At the r²SCAN level, V6IrAs (space group Pm-3) shows a calculated density of 8.91 g/cm^3, a decomposition energy ΔEd (compound minus competing phases) of 56 meV per atom, a cohesion energy of 5.24 eV per atom and a density of states at the Fermi energy of 1.04 per eV per atom.